{"formula": "Be2BO3H", "sg": "R-3c", "case": "-3% biaxial strain in the (0001) plane", "xc": "PET-OMat-S+D3(BJ) (machine-learned potential)", "atomic volume [Å³ per atom]": 9.2}
{"formula": "PbSnCr6", "sg": "Pm-3, No. 200", "xc": "MACE-MPA-0 (machine-learned potential)", "remark": "without LO-TO splitting", "highest optical phonon frequency at Γ [cm-1]": 207}
{"formula": "ordered Cd0.75Hg0.25S", "sg": "R3m, No. 160", "case": "+1% biaxial strain in the (11-20) plane", "xc": "r2SCAN", "optical transition energy (median) [eV]": 5.496, "elastic strain energy [meV/atom]": 1.210, "half-trace of the in-plane stress tensor (compression negative) [GPa]": 0.866}
{"formula": "SrTe3", "sg": "P-421m", "case": "at 2 GPa", "xc": "PBEsol", "calculated energy gap [eV]": 0.48}
{"formula": "ordered Cd0.5Zn0.5Te", "sg": "P4/mmm, No. 123", "xc": "PET-OMAD-S (machine-learned potential)", "atomic volume [Å³ per atom]": 25.0}
{"formula": "AlPt2Ti", "sg": "P4/mmm, No. 123", "case": "-3% biaxial strain in the (001) plane, other dimensions held", "xc": "PBEsol", "average DOS within approximately ±0.2 eV of the Fermi level [states/eV per atom]": 0.523, "average Fermi velocity [10⁵ m/s]": 4.359, "elastic strain energy [meV/atom]": 39.03, "half-trace of the in-plane stress tensor (compression negative) [GPa]": -15.67}
{"formula": "BiAg2SbS2Cl4", "sg": "Amm2, No. 38", "xc": "HSE06+D3", "calculated minimum direct band gap [eV]": 1.903, "optical transition energy (median) [eV]": 6.063}
{"formula": "Mn3TaHf2", "sg": "R-3m, No. 166", "xc": "optPBE-vdW", "formation energy per atom [eV per atom]": -0.22}
{"formula": "C14H10N4O4", "sg": "P-1, No. 2", "case": "at 1.5 GPa", "xc": "HSE06+D3", "electron band mass [mₑ]": 3.20}
{"formula": "Ti4C2AsSe", "sg": "P-6m2, No. 187", "xc": "GAM", "formation energy per atom [eV per atom]": -0.45}
{"formula": "MgGeH6", "sg": "R-3, No. 148", "xc": "HSE06", "calculated minimum direct band gap [eV]": 1.697}
{"formula": "CrWB4", "sg": "P6/mmm", "xc": "optB86b-vdW", "net spin moment [μB per atom]": 0.22}
{"formula": "GaFePdHf", "sg": "I-4m2, No. 119", "case": "+2.4% shear strain between [001] and [110]", "xc": "MGGAC", "average DOS within approximately ±0.4 eV of the Fermi level [states/eV per atom]": 0.525, "largest atomic spin magnetic moment [Bohr magnetons]": 1.916}
{"formula": "Co4IrAl5", "sg": "P4/mmm", "xc": "MACE-MPA-0 (machine-learned potential)", "atomic volume [Å³ per atom]": 12.0}
{"formula": "monoclinic NbAlO4", "sg": "C2/m, No. 12", "case": "+1.5% uniaxial strain along [010]", "xc": "G0W0+BSE", "EB of the lowest-lying direct exciton [eV]": 1.123, "spectral position of the lowest-energy bright exciton [eV]": 5.451, "BSE refractive index at 589 nm": 1.988}
{"formula": "MnCaCl6", "sg": "R-3, No. 148", "xc": "PET-OMat-S (machine-learned potential)", "c44 [GPa]": 17.02, "ν_VRH": 0.238, "longitudinal wave velocity of the polycrystalline aggregate [km/s]": 3.645, "shear sound speed (polycrystalline) [km/s]": 2.138, "Debye characteristic temperature from elastic data [K]": 241.0}